First-principles data

We ran r2SCAN on an In atom (neighbours O at 2.01, 2.11, 2.20, 2.22 and 2.30 Å; nearest metal Ga at 3.13 Å; 4.67 Å from the defect) at an O vacancy (charge +1; the missing O was bonded to 1 In, 1 Ga and 1 Zn; nearest metals Ga at 1.9 Å, Zn at 2.3 Å, In at 2.5 Å, Zn at 3.2 Å and In at 3.4 Å) in a-InGaZnO$_{4}$ (remark: not checked against measurements; a learned potential made the glass; it may ionize in a larger cell; this method's Ga and In couplings were 30 to 70% too small in two measured radicals; the isotropic part lacks core polarization; this form is never the stable one in HSE06) and found that its isotropic part of the ¹¹⁵In hyperfine tensor is 177 MHz, its ¹¹⁵In hyperfine coupling tensor principal component (smallest in magnitude) is 173 MHz, its second-strongest principal hyperfine coupling to the indium-115 nucleus is 173 MHz and its A$_{max}$(¹¹⁵In) (hyperfine principal value of largest magnitude) is 184 MHz.
When Al(N(CH$_{3}$)$_{2}$)(C$_{2}$H$_{5}$) adsorbed at the Al/Sc-terminated (111) face of Al$_{3}$Sc is calculated with rev-vdW-DF2, the net Bader charge of the adsorbate is -0.02 e, the Δφ on adsorption at 1.16 nm² per adsorbate is -0.39 eV and the highest adsorbate normal-mode frequency (harmonic approximation) is 2975 cm^-1.